DFT results

According to r2SCAN meta-GGA, an O atom (bonded to 2 In and 2 Zn; 3.09 Å from the defect) at an O vacancy holding two H (charge +2; as one H on metal and a hydroxyl; the missing O was bonded to 3 In and 1 Zn; nearest metals In at 2.1 Å, In at 2.1 Å, Zn at 2.5 Å, In at 2.6 Å and Zn at 3.2 Å) in amorphous InGaZnO_x (In/Ga/Zn molar ratio 2/1/3) (remark: not checked against measurements; a learned potential made the glass; without the cell's charged background, about 0.2 eV higher per unit of positive charge; with the core hole its sign may differ) has an initial-state O 1s binding energy relative to the average for oxygen in the defect-free film of -0.30 eV and an initial-state O 1s core-level binding energy shift relative to the same atom in the defect-free structure of 0.06 eV.
At the BEEF-vdW on rev-vdW-DF2 geometries level, an ordered monolayer of the thiol C10H5F17S (R-SH → RS* + ½ H2, R = 1H,1H,2H,2H-perfluorodecyl) on clean copper (110) surface (coverage 2.79 molecules nm⁻², 1 per surface cell) (remark: this kind of calculation missed its lab check; without the metal adatoms that real thiolates bind; such changes were mostly too negative; a thicker slab binds a little more weakly) shows a change in work function after coating (Δφ) of 0.40 eV.
At the ωB97M-V//ωB97X-D3(BJ) level, gaseous LaCl2(NiPr2) (name: dichloro(diisopropylamido)lanthanum) shows a contribution of lanthanum 5d atomic orbitals to the molecular orbital holding the excess electron in the relaxed anion of 47 %, a contribution of lanthanum 6s atomic orbitals to the molecular orbital holding the excess electron in the relaxed anion of 39 %, a contribution from outside the free atoms' occupied shells to the extra electron's orbital in the optimised anion of 12 % and a root-mean-square orbital radius r_rms of the excess electron (relaxed anion) of 2.5 Å.
According to HSE06 + one-dimensional multiphonon theory, Ge on Si's site next to a vacancy of O in alpha-quartz SiO2 (space group P3221) (net spin 1 μB at charge +1 and 0 μB at charge 0, in a metastable form at charge +1) (remark: one charge is never the lowest (negative U); the carrier changes its orbital on the way; from an extrapolated curve; such values missed their lab check badly, and real capture can be far faster) has a direct MPE hole capture cross section at room temperature (initial charge 0) of 7.5e-16 cm², a direct MPE hole capture cross section at 150 K (initial charge 0) of 1e-15 cm², a direct MPE hole capture cross section at 450 K (initial charge 0) of 6.5e-16 cm², a direct multiphonon hole capture coefficient at room temperature for the defect in charge state 0 of 4.3e-09 cm³/s and an activation energy of the hole capture cross section near 300 K for charge state 0 of -0.01 eV.
According to r2SCAN meta-GGA, a pair of substitutional aluminum (replacing ruthenium) and interstitial boron atoms in Ru (space group P6₃/mmc) (supercell of 96 sites, pair distance 4.51 Å, 1 shared host neighbour, B with 6 neighbouring Ru) (remark: not checked against measurements; the interaction reaches far, so further shells and periodic images may matter) has a binding energy Eb (positive values indicate an attractive interaction) of 0.093 eV.
At the r²SCAN+rVV10 level, a shorted metal-ferroelectric-metal structure of Pca2_1 ZrO₂(001) with Ti-terminated TiN(111) as top and bottom electrodes (8 cation planes thick, rock-salt TiN strained to fit the film, abrupt single-domain model, polarization counted from cubic fluorite, with 1/2 O removed and 1/2 N added for each outermost cation at its top interface, polarized toward the top interface) (remark: not checked against measurements; includes any change in the interface's reconstruction) shows an energy change from the stoichiometric interface (relative to O2 and N2 at 0 K, uncorrected) of 1.73 eV per O replaced.
At the HSE06 hybrid DFT level, an iridium dopant on a silicon site in 3C-SiC (space group F4̄3m) (3C polytype, charge 0, spin 1/2, about Cs symmetry, nucleus: Ir with 4 C at 1.99 to 2.00 Å, part of the defect and with the most spin) (remark: transition-metal guests' couplings missed their lab check; probably depends on the cell's size; much of the isotropic part may be the PAW potential's error; the PAW potential made test molecules' isotropic parts too large; the orbital term is left out, and may be large; the isotropic part lacks core polarization; in a test radical the isotropic part was over 25% off the all-electron value) shows a ¹⁹³Ir A-tensor principal component of least magnitude of 6.33 MHz, a principal value of A(¹⁹³Ir) of intermediate magnitude of -33.4 MHz and a principal ¹⁹³Ir hyperfine coupling constant (largest in magnitude) of -33.7 MHz.
According to HSE06 hybrid DFT, a pair made of a sulfur dopant on a nitrogen site and a nitrogen vacancy defect in wurtzite GaN (space group P6₃mc) (charge +1, spin 1/2, about C1 symmetry, nucleus: Ga with 2 N at 1.95 Å, 1 S at 2.34 Å and 1 Ga at 2.62 Å, 3.16 Å from the atom with the most spin) has a ⁶⁹Ga quadrupole coupling constant of 38.0 MHz, a quadrupole asymmetry parameter of 0.18, a net spin within the atom's Voronoi cell of 0.149 electrons, an integrated s spin density inside the atomic PAW sphere of 0.047 electrons, a p-orbital spin population in the atom's PAW sphere of 0.049 electrons and a d-orbital spin population in the atom's PAW sphere of 0.012 electrons.
At the r²SCAN on r²SCAN+rVV10 geometries level, a surface Hf atom (bonded to 3 O and 3 F, and to O of the adsorbate; 2.6 Å below the adsorbate-free surface's top heavy atom) beside intact adsorbed HCOOH on amorphous HfO2 with 6.7 F per nm² (coverage 0.84 per nm²) (remark: one small patch, and a learned potential made the glass; the surface is metastable, as it has a lower form; at best metastable, as a reacted form is lower; a bond of the surface opens) shows a net Bader charge of the hafnium atom in the ground state of 2.71 e and a Bader charge of Hf with the core hole (hole charge included) of 2.89 e.
According to PBEsol on r²SCAN geometries, bismuth on a lattice site in Ag (space group Fm3̄m) (remark: not checked against measurements) has a heat of solution of Bi from bulk bismuth of 0.03 eV.
At the r²SCAN+rVV10 level, an F atom (in C5H2F5O2; bonded to C; one of 4 alike) of reacted hexafluoroacetylacetone (enol) (split into C5H2F5O2 (on Al and N) and F (on Al)) on bare (101̄0) face of AlN (at a coverage of 1.08/nm²) (remark: other products may be lower) shows a fluorine–carbon bond length of 1.31 Å and a vertical distance above the highest heavy atom of the adsorbate-free surface of 3.8 Å.
According to rev-vdW-DF2, the reaction Si₃H₈* → SiH₃SiHSiH₃* + H* on Si-terminated NiSi₂(111) precovered with 7.8 CO per nm² (cell cross-section 1.15 nm^2) (remark: this method missed its lab check on clean surfaces' barriers; the layer has a lower arrangement that the search missed; counts from the reactant's rearranged layer; the top may be too high, as its layer is in a higher form than the reactant's; the layer is metastable) has an ETS − E(gas-phase reactant) of 0.01 eV and a change in apparent activation energy relative to the clean surface, both measured from the gas phase of 0.05 eV.
At the r2SCAN meta-GGA level, interstitial Ru in rutile MgF2 (space group P42/mnm) (remark: the spin is unsure; a lower state may be missing) shows a number of unpaired electrons in the -2 charge state of 2, a m_loc(Ru), q = +4, PAW-sphere projection of 1.63 μ_B, a m_loc(Ru), q = +3, PAW-sphere projection of 0.89 μ_B, a m_loc(Ru), q = +1, PAW-sphere projection of 0.89 μ_B, a m_loc(Ru), q = 0, PAW-sphere projection of 1.71 μ_B and a m_loc(Ru), q = -1, PAW-sphere projection of 0.97 μ_B.
According to ωB97M-V/SMD//B3LYP-D4, the third intermediate in the aqueous cleavage of the Zr-O bond of Zr(OH)3-OSi(OH)3 (a cluster model of a silicate of Zr) by H2O2 (keeping its O-O bond) (3 further explicit waters, etchant at 1 mol/L, a path on which the metal first binds the new group; at this point: with the bond whole and a new group other than water on the metal) has a Wiberg bond order between the central Zr and the leaving O of 0.65 and a leaving-oxygen IAO charge of -0.99 e.
At the PBEsol on r²SCAN geometries level, an added Pt atom in a-HfO₂ (charge state q = 0, arithmetic mean over cells) (remark: not checked against measurements; a learned potential made the glass; a lower path may be missing) shows an energy barrier to migrate 10 Å from the most stable site of 2.79 eV.
At the transition-state theory on r²SCAN+rVV10 level, an isolated Cu adatom on Al(111) whose top layer contains Sn at a fraction of 1/4 (remark: not checked against measurements; the adatom is metastable, as it's lower once it enters or rearranges the surface; the added element's arrangement is assumed) shows a hopping rate per path in the easiest direction at 25 °C of 140 s⁻¹, a hopping rate per path in the easiest direction at 100 °C of 17000 s⁻¹, a hopping rate per path in the easiest direction at 250 °C of 4.2e+06 s⁻¹ and a hopping rate per path in the easiest direction at 400 °C of 9e+07 s⁻¹.
According to HSE06 ΔSCF on r²SCAN geometries, an O atom (neighbours Zn at 1.90 Å (which has 4 O), Zn at 2.02 Å (3 O), In at 2.10 Å (6 O), In at 2.37 Å (4 O); 3.08 Å from the defect) at an O vacancy holding one H (charge -1; as H on metal; the missing O was bonded to 4 Zn; nearest metals Zn at 1.9 Å, Zn at 1.9 Å, Zn at 2.0 Å, Zn at 2.5 Å and In at 3.0 Å) in amorphous indium-zinc oxide (1:5 In:Zn) (remark: not checked against measurements; a learned potential made the glass; it may ionize in a larger cell; metals trap two of the electrons, and in HSE06 such forms are almost never as stable as charge +1; without the cell's charged background, about 0.2 eV higher per unit of positive charge) has an O 1s XPS binding energy shift vs. the mean over O atoms in the defect-free film of -0.79 eV.
According to PBE0-D3(BJ) on r²SCAN+rVV10 geometries, the reaction Hf-N + HCl → Hf-Cl + H-N of one molecule with one Hf-N bond in Hf₂Si₂O₅N₂ in non-crystalline form (scission of a representative 2.41 Å bond, with 5 O and 3 N around the attacked hafnium and 2 Si and 2 Hf around the leaving nitrogen, whose other bonds lie 90°, 97° and 129° from it) (remark: a learned potential made the glass; the molecule falls apart with no barrier; the attacked bond doesn't fully break) has a calculated band gap Eg of the simulation cell (Γ point, product) of 5.07 eV.
At the r²SCAN+rVV10 level, the band of the bend of OH bonded to Ga and In (mixed with the torsion of OH bonded to Si; bend of OH bonded to two Zn; the 3rd highest in wavenumber of 5 such; 2 modes per cell) at the reacting site after the step O-SiH2(NEt2)* + H2O → O-SiH2(OH)* + HNEt2 (earlier: SiH2(NEt2)2 binds at O-H and loses NEt2 as HNEt2) on amorphous InGaZnO₄ surface model (OH coverage = 6.9 nm⁻²) (supercell cross-section 1.2 nm²) (remark: not checked against measurements; one small patch, and a learned potential made the glass; the product may have lower forms) shows an IR intensity per cell from the dynamic dipole normal to the surface of 34 km/mol.
According to HSE06 hybrid DFT, a pair made of an oxygen dopant on a phosphorus site and an indium vacancy defect in zinc-blende InP (charge -1, spin 1/2, about Cs symmetry, nucleus: In with 4 P at 2.54 to 2.58 Å, 2.55 Å from the atom with the most spin, mean of 2 alike) has a net spin within the atom's Voronoi cell of 0.005 electrons, an integrated s spin density inside the atomic PAW sphere of -0.004 electrons, a p-orbital spin population in the atom's PAW sphere of -0.004 electrons and a d-orbital spin population in the atom's PAW sphere of 0.010 electrons.
According to DD-r²SCAN, N on O's site in anatase TiO2 (space group I41/amd) (net spin 1 μB at charge +6 and 0 μB at charge +5, in a metastable form at charge +5) (remark: it has rearranged away from the named sites; one charge is never the lowest (negative U); an unsure charge correction) has a (+6/+5) charge transition level above the VBM of 1.83 eV and a (+6/+5) charge transition level below the CBM of 2.14 eV.
At the r²SCAN+rVV10 level, the band of the antisymmetric N-H stretch of NH2 bonded to Ge (one mode per cell) at the reacting site after the step NH3(g) → NH2* + H* (at neighbouring atoms of two dimers in one row (bare Ge and bare Ge)) on clean Si(001)-2×1 (2.4 nm² cell) (remark: the product may have lower forms) shows an average bond length for the stretching mode of 1.016 Å and a Cartesian interatomic force constant along the bond of 40.9 eV/Å².
At the r2SCAN meta-GGA level, vacancy-assisted osmium migration in Ru₂Al₃ (space group I4/mmm) (substitutional on the Al site, paired with an Al vacancy, chemical potentials limited by the elemental phases or spontaneous vacancy formation, competing compounds neglected) (remark: this method missed its lab check; an upper bound; diffusion in real samples may be far faster) shows a diffusion activation energy at the equilibrium vacancy concentration under Ru-rich conditions of 2.68 eV and a diffusion activation energy at the equilibrium vacancy concentration under Al-rich conditions of 3.96 eV.
According to PW6B95-D3(BJ)//ωB97X-D3(BJ), the product complex of the gas-phase ligand exchange Sc(N(CH3)2)3 + SiH2Cl2 → Sc(N(CH3)2)2Cl + SiH2ClN(CH3)2 (singlet state) (remark: not checked against measurements) has an enthalpy change from the free reactants at 298 K of -223.8 kJ/mol.
According to r²SCAN+rVV10, the reaction F* + H* → HF(g) (recombinative desorption) at the two atoms of one dimer (Ge-F and Sn-H) on H/Ge(001)-(2×1), H-covered everywhere but the reaction site (periodic surface cell, 2.56 nm²) has a ZPE contribution to the activation energy of -0.07 eV and a difference in zero-point energy between the separated products and the reactant state (products minus reactant) of 0.02 eV.
According to HSEsol, a pair made of an indium dopant on a zinc site and a zinc vacancy defect in wurtzite ZnO (lowest-energy configuration for each charge state) (remark: not checked against measurements) has a lowest eigenvalue of the elastic dipole tensor in charge state -1, with the Fermi level at the VBM (positive for lattice expansion) of -1.0 eV, an elastic dipole tensor, middle principal component, q = -1, EF at VBM, positive if the defect expands the lattice of 6.7 eV and a largest elastic dipole eigenvalue at charge -1, Fermi energy at the valence-band maximum (positive if the lattice expands) of 6.8 eV.
At the ωB97M-V/C-PCM//B3LYP-D4 level, the aqueous cleavage of the Si-O bond of SiH2(GeH3)-OH (a cluster model of SiGe) by OH⁻ (3 further explicit waters, etchant at 1 mol/L, associative path) (remark: this method missed its lab check; the change with temperature is unreliable) shows a log10 of the Eyring rate constant per bond (s⁻¹) at 80 °C and 1 M etchant of 5.0.
At the r2SCAN meta-GGA level, Co substituting for Sc at the coincidence interface of Al3Sc(111) with N-terminated WC-type TaN(0001) (most stable site, one solute atom per 0.87 nm², matched at 1:4 surface cells, rotated by 0°, TaN strained by -1.6% and -1.6%) (remark: an idealized interface, with no sites tried inside the TaN) shows a nearest Al neighbour distance from the Co solute of 2.23 Å, a nearest N neighbour distance from the Co solute of 2.87 Å, a Bader partial charge of the Co impurity atom of -3.96 e, a Hirshfeld-partitioned magnetic moment of solute Co of 0.00 μ_B and a Voronoi volume of the Co solute of 12.0 Å³.
At the r2SCAN meta-GGA level, an O atom (bonded to 4 Zn; 3.01 Å from the defect) at interstitial H (charge -1; as H on metal; nearest metals Zn at 1.6 Å, Zn at 1.7 Å, Zn at 2.5 Å, Zn at 3.0 Å and Ga at 3.0 Å) in amorphous gallium-zinc oxide (1:5 Ga:Zn) (remark: not checked against measurements; a learned potential made the glass; usually not the lowest form at this charge; includes a lasting rearrangement of the glass; without the cell's charged background, about 0.2 eV higher per unit of positive charge; with the core hole its sign may differ) shows an initial-state O 1s binding energy relative to the average for oxygen in the defect-free film of -0.04 eV and an initial-state O 1s core-level binding energy shift relative to the same atom in the defect-free structure of -0.08 eV.
At the r²SCAN+rVV10 level, Zn-Ti co-doped h-BN-like AlN (16.7% Zn, 16.7% Ti of cation sites), constrained to be planar (in-plane cell vectors of the wurtzite phase's (0001) plane scaled by +1% biaxial strain, one special quasi-random Al₃₂Zn₈Ti₈N₄₈ cell) (remark: not checked against measurements) shows a ΔE relative to the wurtzite film of 260.7 meV per formula unit.
According to rev-vdW-DF2, a single Cr adatom on clean MgO(100) (remark: the same calculation in r2SCAN+rVV10 missed its lab check on metal adatoms) has an Eb of the adatom relative to the free atom (negative = bound) of -0.611 eV.
According to r2SCAN meta-GGA, an O atom (bonded to 1 In and 3 Zn; to 2 In and 2 Zn without the defect; 2.79 Å from the defect) at an O vacancy holding two H (charge 0; as two H on metals; the missing O was bonded to 3 In; nearest metals In at 2.0 Å, In at 2.1 Å, In at 2.2 Å, In at 3.3 Å and Zn at 3.3 Å) in amorphous indium-zinc oxide (5:1 In:Zn) (remark: such values missed their lab check; a learned potential made the glass) has a ¹⁷O quadrupole coupling constant (C_Q) of -2.08 MHz and a η (EFG) of 0.55.